Calculated properties

Compound & Case & Theory & Remark & Result \\
\hline
Si(110) slab with H atoms on the remaining surface sites & band of the antisymmetric stretch of H bonded to two Si (one mode per cell) at the reacting site after the step SiH2CH3* → SiH* + CH4(g) (at two bonded surface atoms (Si-SiH2CH3 and Si-H)), 1.3 nm² cell & DFT-PBEsol & not checked against measurements; the product may have lower forms & infrared intensity per cell for polarization perpendicular to the surface 45 km/mol \\
α-cristobalite SiO2(101) with a surface NH2 density of 4.9 nm⁻² & band of the wag of NH2 bonded to Hf and Si (the higher in wavenumber of 2 such; one mode per cell) at the reacting site after the step N-H* + HfCl4 → N-HfCl3* + HCl, 1.6 nm² cell & HSE06-D3(BJ) & not checked against measurements; one of several forms of this termination; the product may have lower forms & infrared intensity per cell for polarization perpendicular to the surface 41 km/mol \\
AlN(10-10) surface with each top-layer Al capped by one NH2 and each top-layer N by one H & band of the symmetric C-H stretch of CH3 bonded to Si (3 modes per cell) at the reacting site after the step N-H* + SiMe3(NMe2) → N-SiMe3* + HNMe2, 0.9 nm² cell & r2SCAN+rVV10 & not checked against measurements; the product may have lower forms & infrared intensity per cell for polarization perpendicular to the surface 4.2 km/mol \\
β-Si3N4(0001) with surface densities of 6.0 nm⁻² for NH2 and 6.0 nm⁻² for NH & band of the rock of CH3 bonded to N (the 2nd highest in wavenumber of 3 such; 2 modes per cell) at the reacting site after the step N-H* + SiMe2(NMe2)2 → N-SiMe(NMe2)2* + CH4, 1.5 nm² cell & DFT-PBEsol & not checked against measurements; the product may have lower forms; rough, from few k-points & absolute IR intensity A per cell (E ∥ surface, both directions summed) 4.6 km/mol \\
hydroxylated (-111) face of monoclinic-phase HfO2 with singly coordinated OH at 2.3 nm⁻² and bridging OH at 2.3 nm⁻² & band of the Hf-O stretch of OH bonded to two Hf (mixed with the skeletal bend at Hf bonded to three Cl and three O; one mode per cell) at the reacting site before the step O-H* + O-HfCl3* → (O)2HfCl2* + HCl (earlier: HfCl4 binds at O-H and loses Cl as HCl), 1.3 nm² cell & r2SCAN+rVV10 & not checked against measurements; less sure, as it couples to atoms that were held & infrared intensity per cell for polarization perpendicular to the surface 4.9 km/mol \\
fluorinated MgO(111), with 13.1 bridging F per nm² & band of the antisymmetric Mg-F stretch of F bonded to three Mg (mixed with the motion of the slab's own bonds; 15 modes per cell), 0.9 nm² cell & DFT-PBEsol & not checked against measurements; rough, from few k-points & absolute IR intensity A per cell (E ∥ surface, both directions summed) 5000 km/mol \\
hydroxylated α-Al2O3(0001) slab bearing 15.3 bridging OH per square nanometer of surface & band of the O-H stretch of hydrogen-bonded OH bonded to two Al (the 3rd highest in wavenumber of 3 such; one mode per cell) at the reacting site after the step O-H* + SiMe3Cl → O-SiMe3* + HCl, 1.4 nm² cell & rev-vdW-DF2 & not checked against measurements; the product may have lower forms & infrared intensity per cell for polarization perpendicular to the surface 0.5 km/mol \\
otherwise H-terminated Ge(001)-2×1 & band of the umbrella of SiH3 bonded to Ge (2 modes per cell) at the reacting site after the step Si2H6(g) → SiH3* + SiH3* (at the two atoms of one dimer (bare Ge and bare Ge)), 2.6 nm² cell & rev-vdW-DF2 & not checked against measurements; the product may have lower forms & infrared intensity per cell for polarization perpendicular to the surface 200 km/mol \\
hydroxylated wurtzite ZnO(0001) (5.6 bridging OH/nm²) & band of the bend of OH bonded to three Zn (the lower in wavenumber of 2 such; one mode per cell) at the reacting site after the step O-H* + SiMe3(NMe2) → O-SiMe3* + HNMe2, 1.1 nm² cell & DFT-PBEsol & not checked against measurements; the slab has an unscreened polarization field; the product may have lower forms; rough, from few k-points & absolute IR intensity A per cell (E ∥ surface, both directions summed) 200 km/mol \\
hydroxylated β-Ga2O3(010) surface with 5.8 terminal and 5.8 bridging OH groups per nm² & band of the bend of OH bonded to Ga (the 2nd highest in wavenumber of 4 such; 2 modes per cell), 1.4 nm² cell & rev-vdW-DF2 & not checked against measurements & infrared intensity per cell for polarization perpendicular to the surface 49 km/mol \\
clean Si0.25Ge0.75(001)-2×1 & band of the bend of SiH bonded to two Ge and Si (2 modes per cell) at the reacting site after the step Si2H6(g) → Si2H5* + H* (at the two atoms of one dimer (bare Si and bare Si)), 2.5 nm² cell & DFT-PBEsol & not checked against measurements; the product may have lower forms; rough, from few k-points & absolute IR intensity A per cell (E ∥ surface, both directions summed) 780 km/mol \\
Ru(0001), with a quarter layer of O in hcp hollows (2×2) & band of the antisymmetric Ru-O stretch of O bonded to three Ru (8 modes per cell), 1.0 nm² cell & rev-vdW-DF2 & not checked against measurements & infrared intensity per cell for polarization perpendicular to the surface 0.0 km/mol \\
clean Si0.75Ge0.25(001)-2×1 & band of the rock of SiH2 bonded to two Si (mixed with the motion of the slab's own bonds; torsion of SiH2 bonded to Si; the lower in wavenumber of 2 such; one mode per cell) at the reacting site after the step Si2H6(g) → Si2H5* + H* (at the two atoms of one dimer (bare Si and bare Si)), 2.4 nm² cell & DFT-PBEsol & not checked against measurements; the product may have lower forms; less sure, as it couples to atoms that were held & infrared intensity per cell for polarization perpendicular to the surface 0.2 km/mol \\